crystal & space group & case & method & remark & result & experimental value \\
\hline
GaB2N2P & Imm2 & - & PET-OMAD-S (machine-learned potential) & doubtful: it relaxed to a cell whose proportions differ from the given one's by over 8%; without LO-TO splitting & highest phonon wavenumber at q = 0 (without LO–TO splitting) 1254 cm-1 & - \\
FeCoNi & I4mm & at 16 GPa & PBE & - & volume change -7.013 % & - \\
skutterudite NiSb3 & - & - & SevenNet-l3i5 (machine-learned potential) & - & mean atomic volume 24.6 Å³/atom & - \\
TaMo3 & R-3m & - & PBEsol & - & resistivity–mean free path product in the basal plane 9.125 10⁻¹⁶ Ω m²; ρ × λ parallel to the c axis 7.630 10⁻¹⁶ Ω m² & - \\
α-elemental tin & - & - & GFN1-xTB (tight binding) & - & Vickers hardness H_V from an empirical formula 2.593 GPa; v_L (polycrystal) 3.779 km/s; polycrystalline transverse sound velocity 1.732 km/s; elastic-constant Debye temperature T_D 178.6 K & Debye temperature 210 K (gray); Sn (I41/amd): Vickers hardness 7 kgf/mm² (microhardness), transverse speed of sound 1594 m/s, or 1.594 km/s (293 K); Sn (phase not stated): longitudinal speed of sound 3.32 km/s (plate (bulk) velocity) \\
PbSiO3 & Pm-3m & +0.8% biaxial strain in the (111) plane & HSE06@PBE & - & computed electronic band gap 2.32 eV & - \\
CuCNTe & R3m & - & GW (G0W0 from PBE) & - & computed electronic band gap 2.32 eV & - \\
LuAuGe & P63mc & +1% strain applied along the [0001] axis & PBE & - & mean transverse strain ε_trans -0.204 % & - \\
Mn4NiGe & P4/mcc & - & PBE & - & mean atomic volume 13.4 Å³/atom & - \\
YSnSbS4 & - & free-standing 2D crystal, fixed ScSnSbS4 cell & r2SCAN & doubtful: differences from other cells or methods may come from unequal k-meshes, smearings or other settings & effective mass of electrons 2.35 m0 & - \\
tetragonal zirconium(IV) oxide & - & under 7.5 GPa pressure & r2SCAN & doubtful & hole eff. mass (directional harmonic avg.) 1.150 m0 & - \\
Zn4S3Te & Cm & under 4 GPa pressure & HSE06@PBE & - & computed lowest direct bandgap 1.865 eV & - \\
GeSiO4 & Cmmm & +0.5% strain applied along the [100] axis & PBE & - & a-axis length 6.157 Å; b lattice parameter 6.206 Å; c-axis length 2.796 Å; crystal density 5.121 g/cc; ⟨d_NN⟩ 1.826 Å; d_min(O–first shell) 1.807 Å & - \\
TeGeO4 & Cmmm & - & PBEsol & - & E_f -1.16 eV atom⁻¹ & - \\
NiCd4 & Im-3m & - & PET-OMat-S (machine-learned potential) & - & bulk elastic modulus 53 GPa & - \\
InGaNAs & P3m1 & - & SevenNet-0 (machine-learned potential) & without LO-TO splitting & highest phonon wavenumber at q = 0 (without LO–TO splitting) 399 cm-1 & - \\
Cd4Zn2S3Se3 & P3m1 & +3% shear strain between [11-20] and [0001] & Stillinger-Weber (force field) & - & strain energy E_s 2.191 meV atom⁻¹; shear stress σ_s 0.962 GPa & - \\
In6TeSSe4 & - & free-standing 2D crystal & HSE06@PBE & doubtful & electron affinity χ 4.09 eV & - \\
EuAgO2 & R-3m & - & PBE & - & net spin moment 1.50 Bohr magnetons per atom & - \\
Sc3GaN4 & C2/m & under 6 GPa pressure & r2SCAN & - & a-axis length 10.29 Å; b lattice parameter 3.118 Å; c-axis length 5.418 Å; crystal density 5.047 g/cc; ⟨d_NN⟩ 2.181 Å; mean distance between the gallium site and the 6 closest atoms 2.180 Å & - \\
Zr2HfSnTe8 & P2/m & - & r2SCAN & - & computed electronic band gap 0.00 eV & - \\
BiOF (bismuthyl fluoride) & R-3m & - & r2SCAN & - & crystal density 8.740 g/cc; ⟨d_NN⟩ 2.326 Å; a-axis length 3.985 Å; c-axis length 20.22 Å; minimum Bi–neighbor distance d_min 2.237 Å & BiOF (zavaritskite, P4/nmm): density 9.21 g/cm³ (calculated from X-ray cell) \\
Li5NbO5 & C2/m & - & PBEsol & without LO-TO splitting & highest phonon wavenumber at q = 0 (without LO–TO splitting) 722 cm-1 & - \\
TlCdI3 (thallium cadmium triiodide) & Cmcm & - & PBE & doubtful & effective mass of electrons 1.11 m0 & - \\